The band of the torsion of CH3 bonded to Si (mixed with the motion of the slab's own bonds; the higher in wavenumber of 2 such; one mode per cell) at the reacting site after the step SiMe3Cl → SiMe3* + Cl* on bare α-Al2O3(0001) (1.4 nm² cell) was studied in GGA-PBEsol (remark: such values missed their lab check in r2SCAN+rVV10; other bonds also changed, which the equation doesn't show; the product may have lower forms; less sure, as it couples to atoms that were held), where its harmonic wavenumber equals 387 cm-1.
Within harmonic transition-state theory on r2SCAN+rVV10//rev-vdW-DF2, the reaction SiHF2* → SiF2* + H* on Si-terminated ZrSi2(021) (axes c < a < b) (remark: the same calculation in rev-vdW-DF2 missed its lab check on barriers) is found to have a base-10 logarithm of the forward reaction rate constant in s⁻¹ at 200 °C of 7.0, a base-10 logarithm of the forward reaction rate constant in s⁻¹ at 300 °C of 8.0, a base-10 logarithm of the forward reaction rate constant in s⁻¹ at 400 °C of 8.8 and a log10 of the reverse rate coefficient in s⁻¹ per surface site at 300 °C, for unit coverages of the reacting species of 3.5.
W replacing Sc at the coincidence interface between Al3Sc(111) and Ru(0001) (one solute atom per 0.87 nm², matched at 3:13 surface cells, rotated by 16.1°, Ru strained by 2.7% and 2.7%) was studied in r²SCAN (remark: this method missed its lab check; an idealized interface, with no sites tried inside the Ru; the conductor would break within itself first), where its Rice-Wang strengthening energy per solute atom (positive = strengthening, negative = embrittling), solute remaining on the Al3Sc surface equals 0.12 eV and its ΔW_sep/A, solute on the Al3Sc fracture surface equals 0.02 J/m^2.
Within B3LYP-D4/C-PCM with no outer waters, aqueous [MoO(C6H4O2)(OH)(H2O)] (distorted trigonal bipyramidal, doublet, ligand bound by 2 phenolic O; ligand, in any protonation state: catecholate) is found to have an O–H bond length of the H with the most positive partial charge of 0.974 Å, a zero-point vibrational energy of 337.0 kJ mol⁻¹ and a CN_Mo of 5.
An As atom (bonded to 3 H, and to Hf of the surface) of intact adsorbed AsH3 on amorphous HfO2 bearing 6.7 fluorine atoms per square nanometer (coverage 0.84 per nm²) was studied in PBEsol ΔSCF on r2SCAN+rVV10 geometries (remark: its lab check passed, but had no case like this; one small patch, and a learned potential made the glass; the surface is metastable, as it has a lower form; its calibration, in a metal, may not carry over; a bond of the surface opens), where its As 3d5/2 binding energy (referenced to the vacuum level of the adsorbate-free surface, calibrated to one measured line) equals 48.94 eV.
a single Fe adatom at a close-packed step of Ag(100) was studied in r2SCAN+rVV10 (remark: this method missed its lab check on metal adatoms; one such structure, met by chance), where its adsorption energy from the isolated gas-phase atom, surface-incorporated or rearranged configuration equals -3.098 eV.
The reaction Si-Si + H2S → Si-SH + H-Si of one molecule with one Si-Si bond in hydrogenated amorphous Si network (H12Si108) in which 10% of the atoms are H (at one 2.39 Å bond picked for a low transition state, with the attacked Si bonded to 4 Si, and the leaving Si to 4 Si at angles of 94°, 120° and 124° to the bond) was studied in transition-state theory on r2SCAN+rVV10 (remark: not checked against measurements; a learned potential made the glass; other bonds change too; no tunnelling or back reaction), where its log10 of the frequency factor in s⁻¹ at 25 °C, zero-point term included equals 14.3, its log10(k/s⁻¹) at 400 °C, with the molecule already next to the bond equals 7.5, its log10 of the frequency factor in s⁻¹ at 400 °C, zero-point term included equals 13.4, its log10(k/s⁻¹) at 900 °C, with the molecule already next to the bond equals 9.8 and its log10 of the frequency factor in s⁻¹ at 900 °C, zero-point term included equals 13.2.
The reaction Y(Me2amd)2* + F* + H(Me2amd)(g) → Y(Me2amd)3* + HF(g) (Me2amd = N,N'-dimethylacetamidinate) at a top Y atom (originally bonded to 8 F) on YF3(010) (1.66 nm² cell) was studied in ωB97M-V//r2SCAN+rVV10 (remark: not checked against measurements; a state may be metastable), where its reaction energy for uptake of the ligand equals 2.55 eV.
a free-standing (110)-cut membrane of rutile-structured TiO2 (P42/mnm) comprising 6 cationic layers (2×1 cell, bare, doped with 1 Be for Ti and 1 O vacancy per 38 Å² cell, dopants in the outermost cation layer) was studied in LDA on r2SCAN+rVV10 geometries (remark: not checked against measurements), where its solution energy (taking up wurtzite BeO and giving off rutile TiO2) equals 1.274 eV per Be and its change in vacuum-level offset upon doping (face nearer the dopants minus far face) equals 0.09 eV.
Within r²SCAN, an O atom (bonded to 3 In and 1 Zn; 3.26 Å from the defect) at interstitial H (charge +1; as a hydroxyl; nearest metals Zn at 2.3 Å, Zn at 2.4 Å, Zn at 2.6 Å, In at 2.8 Å and Zn at 3.0 Å) in amorphous In-Ga-Zn oxide (In:Ga:Zn = 5:1:3) (remark: such values missed their lab check; a learned potential made the glass) is found to have a C_Q(¹⁷O) of -2.50 MHz and a η_Q of 0.50.
An In atom (bonded to 6 O; 3.66 Å from the defect) at interstitial H (charge -1; as a hydroxyl; nearest metals Ga at 2.4 Å, In at 2.6 Å, Ga at 2.7 Å, Ga at 2.9 Å and Ga at 2.9 Å) in indium gallium oxide (amorphous, 1 In per 5 Ga) was studied in HSE06 on r2SCAN geometries (remark: such values missed their lab check, which had only other elements; a learned potential made the glass; metals trap two of the electrons, and in HSE06 such forms are almost never as stable as charge +1; the sign means little, as η is near 1), where its C_Q(¹¹⁵In) equals -240 MHz.
Within PBEsol on r2SCAN+rVV10 geometries, an isolated slab with 6 metal-atom layers built from bulk ferroelectric Pca21 HfO2 in the (111) orientation (polar axis c, with 1 × (OH⁻ added on the positive face and H⁺ added on the negative face), doped with 2 Y for Hf and 1 O vacancy per 45 Å² cell, dopants in the outermost cation layer at the polarization's negative face) (remark: not checked against measurements; includes a lasting rearrangement of the host; sensitive to the arrangement of H) is found to have a doping-induced shift of the vacuum level at the positive polar face relative to that at the negative polar face of 0.94 eV.
antipolar ZrO2 (orthorhombic, Pbca, No. 61) with site occupancies of 6.25% Y (cation) and 3.12% Cl (anion) (stress-free, one quasi-random Zr30Y2O62Cl2 cell) was studied in r2SCAN+rVV10 (remark: not checked against measurements), where its shortest edge length of the pseudo-cubic unit cell equals 5.084 Å, its middle pseudocubic lattice parameter equals 5.126 Å and its longest cell edge in the pseudocubic setting equals 5.304 Å.
initially bare 4H-SiC(11-20), after adsorbing 7.5 F per nm² (1.07 nm² cell) was studied in rev-vdW-DF2//r2SCAN+rVV10 (remark: r2SCAN+rVV10 missed its lab check on level shifts), where its surface-modification-induced change in vacuum level relative to the electrostatic potential at the slab center equals 1.18 eV.
Within r²SCAN, Ga on Ti's site in amorphous TiSi (mean over sites) (remark: not checked against measurements; a learned potential made the glass; some hops end in hardly any well; only 2 sites gave a value; sites were chosen for an easy hop of the host's atom) is found to have a vacancy exchange barrier with a neighboring Ti vacancy of 0.09 eV.
one Se atom on free-standing graphene with a divacancy whose 4 rim atoms each carry one H (at a site where it displaces an atom of the sheet) was studied in r2SCAN+rVV10 (remark: bonds of the sheet break open), where its distance from the centre plane of the sheet equals 2.05 Å, its distance to the defect center projected onto the sheet plane equals 1.03 Å, its minimum Se(guest)–H(sheet) distance equals 1.48 Å and its minimum Se(guest)–C(sheet) distance equals 1.93 Å.